Calculated properties

We ran r2SCAN meta-GGA on the In_Sn–N_O center in rutile SnO2 in P4_2/mnm (charge +3, C1 symmetry, local vibrational mode: the highest of 2 found about its light atoms) (remark: its lab check passed, but had no case like this) and found that its isotope shift of the harmonic wavenumber (¹⁵N in place of ¹⁴N at the defect's N) is -19.4 cm-1 and its isotope shift of the harmonic wavenumber (¹⁸O in place of ¹⁶O at an O 1.35 Å from the defect's N) is -20.0 cm-1.
We ran r2SCAN meta-GGA on the N_Ge–Sn_Ge center in diamond-cubic Ge (at the measured lattice, charge -1, Cs symmetry, local vibrational mode: the highest of 2) (remark: the structure may be metastable in r2SCAN) and found that its isotope shift of the harmonic wavenumber (¹⁵N in place of ¹⁴N at the defect's N) is -19.4 cm-1.
We ran r2SCAN meta-GGA on the N_O–Ta_Hf center in ordered Hf0.5Zr0.5O2 in Pc (polar orthorhombic phase, Hf and Zr in alternate (001) planes, charge +2, at a 3-fold site of O, C1 symmetry, local vibrational mode: the only one) (remark: its lab check passed, but had no case like this; may lie within the host's longitudinal optical band) and found that its isotope shift of the harmonic wavenumber (¹⁵N in place of ¹⁴N at the defect's N) is -11.4 cm-1 and its isotope shift of the harmonic wavenumber (¹⁸O in place of ¹⁶O at an O 1.54 Å from the defect's N) is -13.6 cm-1.
When B on Si's site next to B on Si's site in 4H-SiC in P63mc (4H polytype, charge 0, C1 symmetry, local vibrational mode: the 4th highest of 4, mostly of atoms other than the defect's B and B, in a phonon gap) is calculated with r2SCAN meta-GGA (remark: its lab check passed, but had no case like this), the isotope shift of the harmonic wavenumber (¹⁰B in place of ¹¹B at both of the defect's B) is 2.5 cm-1.
We ran r2SCAN meta-GGA on Al on Zn's site next to interstitial H in zinc-blende ZnS in F-43m (charge 0, C3v symmetry, local vibrational mode: the 4th highest of 5, in a phonon gap) (remark: its lab check passed, but had no case like this) and found that its isotope shift of the harmonic wavenumber (³⁴S in place of ³²S at an S 2.58 Å from the defect's Al) is -1.8 cm-1.
When the Li_Ga–Si_Ga center in wurtzite GaN in P6_3mc (charge 0, Cs symmetry, local vibrational mode: the 2nd highest of 11, mostly of atoms other than the defect's Si and Li) is calculated with r2SCAN meta-GGA (remark: may lie within the host's longitudinal optical band), the isotope shift of the harmonic wavenumber (³⁰Si in place of ²⁸Si at the defect's Si) is -1.9 cm-1.
When the W_In–O_i center in bixbyite In2O3 (charge +1, C1 symmetry, local vibrational mode: the 2nd highest of 5) is calculated with r2SCAN meta-GGA (remark: its lab check passed, but had no case like this), the isotope shift of the harmonic wavenumber (¹⁸O in place of ¹⁶O at the defect's O) is -10.3 cm-1 and the isotope shift of the harmonic wavenumber (¹⁸O in place of ¹⁶O at an O 2.39 Å from the defect's O) is -17.3 cm-1.
When Hf on Y's site next to interstitial H in cubic Y2O3 in Ia-3 (charge -1, C1 symmetry, local vibrational mode: the 2nd highest of 3) is calculated with r2SCAN meta-GGA, the isotope shift of the harmonic wavenumber (D in place of the defect's H) is -312.0 cm-1 and the harmonic H/D wavenumber ratio (D in place of the defect's H) is 1.390.